DFT results

Ti₅Co (Cmcm, no. 63) | DFT (r2SCAN) | volume-normalized absorption cross section of a small nanosphere in water (400–700 nm): 12 μm²/μm³ | volume-normalized absorption cross section of a small nanosphere in water (700–1350 nm): 4.3 μm²/μm³
Y2MgAg3 (P-3m1) | DFT (r2SCAN) | volume-normalized absorption cross section of a small nanosphere in water (400–700 nm): 32 μm²/μm³ | volume-normalized absorption cross section of a small nanosphere in water (700–1350 nm): 6.8 μm²/μm³
ScPd9Te2 (P4/mmm) | DFT (r2SCAN) | volume-normalized absorption cross section of a small nanosphere in water (400–700 nm): 15 μm²/μm³ | volume-normalized absorption cross section of a small nanosphere in water (700–1350 nm): 5.4 μm²/μm³
Y₅Mg₄Al₄ (I4/m, no. 87) | DFT (r2SCAN) | volume-normalized absorption cross section of a small nanosphere in water (400–700 nm): 20 μm²/μm³ | volume-normalized absorption cross section of a small nanosphere in water (700–1350 nm): 5.7 μm²/μm³
Y3Pt4Ga2 (C2/m) | DFT (r2SCAN) | volume-normalized absorption cross section of a small nanosphere in water (400–700 nm): 23 μm²/μm³ | volume-normalized absorption cross section of a small nanosphere in water (700–1350 nm): 5.7 μm²/μm³
Mg₃PtAl₃Sn₂ (P-62m, no. 189) | DFT (r2SCAN) | volume-normalized absorption cross section of a small nanosphere in water (400–700 nm): 9.1 μm²/μm³ | volume-normalized absorption cross section of a small nanosphere in water (700–1350 nm): 2.9 μm²/μm³
LaAuBi (P63/mmc) | r2SCAN+rVV10 | volume-normalized absorption cross section of a small nanosphere in water (400–700 nm): 13 μm²/μm³ | volume-normalized absorption cross section of a small nanosphere in water (700–1350 nm): 3.2 μm²/μm³
Y₂InN (P6₃/mmc, no. 194) | DFT (r2SCAN) | volume-normalized absorption cross section of a small nanosphere in water (400–700 nm): 27 μm²/μm³ | volume-normalized absorption cross section of a small nanosphere in water (700–1350 nm): 7.0 μm²/μm³
Ti₅VZn₂ (I4/mmm, no. 139) | DFT (r2SCAN) | volume-normalized absorption cross section of a small nanosphere in water (400–700 nm): 14 μm²/μm³ | volume-normalized absorption cross section of a small nanosphere in water (700–1350 nm): 5.8 μm²/μm³
Ce₃InC (Pm-3m, no. 221) | DFT (r2SCAN) | volume-normalized absorption cross section of a small nanosphere in water (400–700 nm): 18 μm²/μm³ | volume-normalized absorption cross section of a small nanosphere in water (700–1350 nm): 5.4 μm²/μm³
HfIrAuZn (I-4m2, no. 119) | DFT (r2SCAN) | volume-normalized absorption cross section of a small nanosphere in water (400–700 nm): 12 μm²/μm³ | volume-normalized absorption cross section of a small nanosphere in water (700–1350 nm): 3.7 μm²/μm³
Ni₃Pt (Imm2, no. 44) | DFT (r2SCAN) | volume-normalized absorption cross section of a small nanosphere in water (400–700 nm): 14 μm²/μm³ | volume-normalized absorption cross section of a small nanosphere in water (700–1350 nm): 3.3 μm²/μm³